First-principles data

Task: estimate the HSE06 ΔSCF on r2SCAN+rVV10 geometries result for a surface O atom (bonded to Si, and to Mo of the adsorbate; level with the adsorbate-free surface's top heavy atom) beside the adsorbed product of the step O-H* + MoO2Cl2 → O-MoO2Cl* + HCl on OH-covered 4H-SiC (0001) face (one OH per topmost silicon atom) (adsorption density 1.02 nm⁻²) (remark: its lab check passed, but had no case like this; an idealized termination; the product may have lower forms).
Answer: O 1s BE (vs. E_vac of the adsorbate-free surface, one-point calibration to experiment) 535.57 eV

Q: What does detailed balance with unit sticking on r2SCAN+rVV10//rev-vdW-DF2 give for SiCl₂F₂ adsorbate on the silicon-terminated (111) face of TiSi₂ in the C54 structure (remark: the same calculation in rev-vdW-DF2 missed its lab check on binding energies)?
A: The lg(k_des/s⁻¹) at T = 200 °C is 13.1, the lg(k_des/s⁻¹) at T = 300 °C is 13.5 and the lg(k_des/s⁻¹) at T = 400 °C is 13.8.